We ran r2SCAN with HSE06 band edges on epitaxial SrF2 on Si(111) (remark: this method failed its lab check) and found that its valence band discontinuity (barrier for holes from Si into SrF2) is 7.08 eV and its CBM of SrF2 above the VBM of Si is 2.32 eV.
When crystalline Hf3WC4/a-Al2O3 is calculated with r2SCAN with HSE06 band edges (remark: a learned potential made the glass; doubtful), the Schottky barrier to the valence band is 4.413 eV.
When crystalline HfMoN2/a-HfO2, interfacial oxygen 2 nm⁻² is calculated with r2SCAN with HSE06 band edges (remark: a learned potential made the glass; doubtful), the Schottky barrier to the valence band is 3.834 eV.
When Ir/a-SiO2 is calculated with r2SCAN with HSE06 band edges (remark: a learned potential made the glass; doubtful), the Schottky barrier to the valence band is 4.351 eV.